{"formula": "Co2Be", "sg": "Pnma", "case": "(012) surface", "xc": "r2SCAN", "work function [eV]": 4.90}
{"formula": "tetragonal OsTa2Si(110) surface", "sg": "P42/n", "xc": "r2SCAN", "work function [eV]": 4.16}
{"formula": "cubic Pd6FeNa(110) surface", "sg": "Fm-3m", "xc": "r2SCAN", "work function [eV]": 4.06}
{"formula": "BaCdInBi2", "sg": "R-3m", "case": "(10-17) surface", "xc": "r2SCAN", "work function [eV]": 3.73}
{"formula": "orthorhombic Ga2Ni3As(011) surface", "sg": "Pnma", "case": "no spin", "xc": "PBEsol", "work function [eV]": 4.76}
{"formula": "CuAl2-type diiron boride(332) surface", "observed": "Fe2B (I4/mcm): work function = 3.3 eV", "xc": "r2SCAN", "work function [eV]": 4.62}
{"formula": "AgGaAl2", "sg": "R-3m", "case": "(10-11) surface", "xc": "r2SCAN", "work function [eV]": 4.27}
{"formula": "monoclinic CoYSi2(111) surface", "sg": "P21/m", "xc": "r2SCAN", "work function [eV]": 4.03}
{"formula": "orthorhombic ZnMn5N2(100) surface", "sg": "Cmmm", "xc": "r2SCAN", "work function [eV]": 3.82}
{"formula": "ScNi2Pd4", "sg": "Cmmm", "case": "(171) surface", "xc": "r2SCAN", "work function [eV]": 4.52}
{"formula": "L12 Fe3Ge(110) surface", "xc": "r2SCAN", "work function [eV]": 4.03}
{"formula": "orthorhombic Ni5Si(151) surface", "sg": "Cmmm", "xc": "r2SCAN", "work function [eV]": 4.81}
{"formula": "tetragonal Pd5Ni2Mg(113) surface", "sg": "P4/mmm", "xc": "r2SCAN", "work function [eV]": 4.48}
{"formula": "orthorhombic BeFeMn2(010) surface", "sg": "Imm2", "xc": "r2SCAN", "work function [eV]": 4.29}
{"formula": "ThCr2Si2-type Pd2BaAs2(105) surface", "xc": "r2SCAN", "work function [eV]": 3.03}
{"formula": "orthorhombic TmB12C2(103) surface", "sg": "Immm", "xc": "r2SCAN", "work function [eV]": 5.13}
{"formula": "orthorhombic Nb2YO6(101) surface", "sg": "Pnma", "xc": "r2SCAN", "work function [eV]": 2.81}
{"formula": "orthorhombic SnHg2Pd(100) surface", "sg": "Cmce", "xc": "r²SCAN+rVV10", "work function [eV]": 4.48}
{"formula": "AlB2-type ZrB2", "sg": "P6/mmm", "case": "(11-22) surface", "observed": "ZrB2 (P6/mmm): work function = 3.74 eV (298 K)", "xc": "r2SCAN", "work function [eV]": 3.73}
{"formula": "tetragonal SnInCr2Ti4(112) surface", "sg": "P-4m2", "xc": "r2SCAN", "work function [eV]": 4.23}
{"formula": "hexagonal manganese monogermanide(10-11) surface", "sg": "P63/mmc", "xc": "r2SCAN", "work function [eV]": 4.18}
{"formula": "orthorhombic In3Mg2Ba3(010) surface", "sg": "Cmcm", "xc": "r2SCAN", "work function [eV]": 2.43}
{"formula": "orthorhombic Au2CuY(211) surface", "sg": "Pmmn", "xc": "r²SCAN+rVV10", "work function [eV]": 3.86}
{"formula": "tetragonal MnCrTiC(112) surface", "sg": "P4/nmm", "xc": "PBEsol", "work function [eV]": 4.09}